Calculated properties

KN₃ (R3̄m), +4.5% shear strain between [1-100] and [11-20]; r2SCAN meta-GGA; lowest Γ-point phonon frequency excluding acoustic modes (imaginary reported as negative) 122.3 cm-1; average ε∞ 2.142; direction-averaged n(0) 1.464 [experimental value: unstrained KN3 (I4/mcm): electronic permittivity 2.3]
RuIrPbO6 (P312), at 8 GPa; PET-OMat-S (machine-learned potential); lowest Γ-point phonon frequency excluding acoustic modes (imaginary reported as negative) 65.08 cm-1